compound, space group, method, average interband contribution to Im(ε) in the 800–2500 nm range
Cu3Ge2Sc3Si, P-62m, r2SCAN meta-GGA, 25
LaBiSb2, P4/mmm, r2SCAN+rVV10, 36
MoPdZr2, P4/mmm, r2SCAN meta-GGA, 46
Yb3Pd2Ga9, Immm, r2SCAN meta-GGA, 40
HfAuZn2, Cmcm, r2SCAN meta-GGA, 33
IrPSr2, P21/m, r2SCAN+rVV10, 14
Nb2Rh3Pd3, Pmmm, r2SCAN meta-GGA, 37
AuBi2Pd9, P4/mmm, r2SCAN meta-GGA, 60
B3CoNb, Cmcm, r2SCAN meta-GGA, 38
LaPtAl2Ge, I4mm, r2SCAN meta-GGA, 29
CuPSbSr2, Cmc21, r2SCAN+rVV10, 5.9
InSc2Si, Amm2, r2SCAN meta-GGA, 22
Al3CoHf3Ni2, P-62m, r2SCAN meta-GGA, 26
AlCu3, P4/mmm, r2SCAN meta-GGA, 20
SiYZr, P4/nmm, r2SCAN meta-GGA, 24
In3IrMg2, P63/mmc, r2SCAN meta-GGA, 33
B2Rh5Sc2Ta, P4/mbm, r2SCAN meta-GGA, 26
Al5SiSr5, P-6m2, r2SCAN meta-GGA, 23
GaSc2Sn, P21/m, r2SCAN meta-GGA, 22
LaMnRuSi2, I-4m2, r2SCAN meta-GGA, 22
Ru2Zr3, P4/mmm, r2SCAN meta-GGA, 43
NbNiP2, P63/mmc, r2SCAN meta-GGA, 20
Cu5Ti, Cmmm, r2SCAN meta-GGA, 30
Pt2FeGa, P4/mmm, r2SCAN meta-GGA, 36
Cr2MnNi9, P4/mmm, r2SCAN meta-GGA, 48
Ga3ThZn4, P4/mmm, r2SCAN meta-GGA, 36
GeHfRhRu, I-4m2, r2SCAN meta-GGA, 7.3
AgHf4Rh, P4/mmm, r2SCAN meta-GGA, 36
Sm5Ga3, P4/ncc, r2SCAN meta-GGA, 39
ScMgRu, Cmcm, r2SCAN meta-GGA, 29
B2Ir5Sc2Ti, P4/mbm, r2SCAN meta-GGA, 17
Ag7Au5, Pmm2, r2SCAN meta-GGA, 14